[HSE06 hybrid DFT] cubic CoLiNa2H6 [Fm-3m, cubic], (110) facet, film 9.9 angstroms in thickness: electron affinity = 2.06 eV
[r2SCAN meta-GGA] monoclinic SnTa2O6 [C2/m, monoclinic], (010) facet, film 5.8 angstroms in thickness: electron affinity = 2.95 eV
[r²SCAN+D3(BJ)-ATM] monoclinic VK2Br6 [C2/m, monoclinic], (110) facet, film 11.7 angstroms in thickness: electron affinity = 5.69 eV
[HSE12s] trigonal Ag2KRbTe2 [P-3m1, trigonal], (11-20) facet, film 11.8 angstroms in thickness: electron affinity = 2.79 eV